Calculated properties

| formula | space group | system | method | remark | surface formation energy [J/m2] |
|---|---|---|---|---|---|
| LuCuO2 | R-3m | (11-20) surface, 3.4 Å film | DFT-HSE06 | - | 0.83 |
| LaPd2GeSb | P4/nmm | (110) surface, 6.7 Å film | DFT-PBEsol | - | 1.24 |
| SrN | C2/m | (110) surface, 9.0 Å film | optB88-vdW | doubtful: it includes the strain energy of another functional's geometry | 1.14 |
| NaBi3O4Br2 | Amm2 | (110) surface, 7.8 Å film | N12 | doubtful: it includes the strain energy of another functional's geometry | 0.47 |
| Rb2WF4Cl2 | C2/m | (010) surface, 6.2 Å film | DFT-r2SCAN | - | 0.30 |
| BaZnIn3 | I4mm | (100) surface, 7.1 Å film | r²SCAN+rVV10 | - | 0.86 |
| WPd5Cu4 | P4/mmm | (101) surface, 11.0 Å film | EAM (force field) | - | 1.82 |
| PtAg3 | C2/m | (010) surface, 5.7 Å film | PET-MAD-S 1.6 (machine-learned potential) | - | 1.34 |